Computed values

| Compound | System | Functional | Remark | Spectral width of the emission at T = 300 K (e⁻ capture, initial q = 0) [eV] |
|---|---|---|---|---|
| cubic Y2O3 | barium substituting for yttrium, site 8a, first coordination shell 6 × O, average site–O distance 2.28 Å | hybrid DFT (HSE06) | not checked against measurements | 0.71 |